Computed values

According to DFT-r2SCAN, Ba-substituted polar orthorhombic ZrO₂ with Ba on 3.12% of cation sites and 1.56% of the O sites vacant to compensate it ((001) film, 0% biaxial strain, Zr₃₁BaO₆₃ SQS cell, homogeneous polarization switching via Pbcm with O crossing the cation planes) (remark: not checked against measurements) has a switching barrier of 139.5 meV per formula unit, an energy of the reversed state relative to the start, with the dopants left in place of -0.1 meV per formula unit and a spontaneous polarization (half the charge switched along c) of 64.8 μC/cm². According to DFT-PBEsol, wz-ZnO with a cation-site Mg concentration of 66.7% (zero stress, one Mg₃₂Zn₁₆O₄₈ SQS supercell, coherent switching path through the planar layered-hexagonal structure) (remark: not checked against measurements) has a switching barrier of 19.3 meV per formula unit and an energy of the reversed state relative to the start, with the dopants left in place of -0.3 meV per formula unit. At the HSE06 on r²SCAN+rVV10 geometries level, polar orthorhombic (Pca21) HfO2 with Al on 6.25% of the cation sites and compensating vacancies on 1.56% of the O sites ((001) film at +2% biaxial strain, one quasi-random Hf30Al2O63 cell, uniform polarization reversal through the tetragonal structure) (remark: not checked against measurements; the path passes a structure below both polar states; the tetragonal structure is no minimum here, so the path may pass by others) shows a switching barrier of 28.8 meV per formula unit. According to DFT (LDA), polar o-HfO₂ with 12.5% of the cations replaced by Al, placed by filling adjacent cation planes normal to its b axis in turn, and 3.12% of the O sites vacant for compensation (free of stress, Hf₂₈Al₄O₆₂ per cell, coherent 180° polarization switching through the tetragonal (t) phase) (remark: not checked against measurements; the tetragonal structure is distorted) has a switching barrier of 75.5 meV per formula unit, an energy of the reversed state relative to the start, with the dopants left in place of 50.5 meV per formula unit and a spontaneous polarization (half the charge switched along c) of 45.1 μC/cm².